Simulation summary

The reaction C6H15O3Si* + H2O → Si(nPr)(OMe)3 + OH* at a full inhibitor layer of trimethoxy(propyl)silane (bound by Si(nPr)(OMe)3 → SiC6H15O3* + ½ H2; 1.9 per nm²) on pristine Ru(0001) (slab cell with a surface area of 1.57 nm²) was studied in r2SCAN+rVV10, where its transition-state Bader charge of the reacting C atom equals -1.13 e and its transition-state Bader charge of the reacting H atom equals 0.43 e.

The etch step (*C)SiH3 + H(g) → *C• + SiH4(g) (H• breaking the last Si-C back bond, from the Si side; once the site has reacted with 2 H2) on hydrogen-terminated 4H-SiC(0001) with one Si-H bond per top-layer Si atom (0.98 nm² slab model) was studied in r2SCAN+rVV10 (remark: on the hexagonally stacked one of this polytype's two terraces; other bonds change too; charges from the smooth valence density), where its transition-state Bader charge q of the reacting carbon atom equals -2.48 e, its transition-state Bader charge q of the reacting silicon atom equals 2.45 e and its transition-state Bader charge q of the reacting hydrogen atom equals -0.23 e.

Within r2SCAN+rVV10, the reaction Ru(EtCp)2 → C14H17Ru* + H* (by C-H scission; Ru(EtCp)2 = bis(ethylcyclopentadienyl)ruthenium) at a full inhibitor layer of pyridine (bound by pyridine → C5H4N* + ½ H2; 4.7 per nm²), less one molecule per cell, on pristine W(110) (slab cell with a surface area of 1.48 nm²) (remark: the inhibitors move aside, over an unknown barrier) is found to have a transition-state Bader charge of the reacting C atom of -0.26 e and a transition-state Bader charge of the reacting H atom of -0.16 e.

Within r2SCAN+rVV10, the reaction SiMe3(NEt2) → C7H18NSi* + H* (by C-H scission; SiMe3(NEt2) = (diethylamino)trimethylsilane) on bare Cu(111) (0.88 nm² cell) is found to have a transition-state Bader charge of the reacting C atom of 0.57 e and a transition-state Bader charge of the reacting H atom of -0.26 e.